compound; system; theory; remark; log10 of the first-order rate constant for reaction of the adsorbed species, in s⁻¹, at 250 °C
amorphous SiO₂ with 4.1×10¹⁴ OH/cm²; "reaction O-[C8H11O2Si]* + Hf(NMe2)4 → O-Hf(NMe2)3* + [C8H11O2Si]NMe2 (Hf(NMe2)4 = tetrakis(dimethylamido)hafnium) at a full inhibitor layer of trimethoxy(phenyl)silane (bound by SiPh(OMe)3 + H* → SiC8H11O2* + CH4O; 2.1 per nm²), less one molecule per cell,, 1.45 nm² cell, gas at 10 Pa"; transition-state theory on optB88-vdW//r²SCAN+rVV10; "not checked against measurements; from a constrained structure, not a true saddle; one patch of a glass that a learned potential made; the reference layer relaxed to a lower form; the slab has a lower form; with estimated vibrations"; -0.3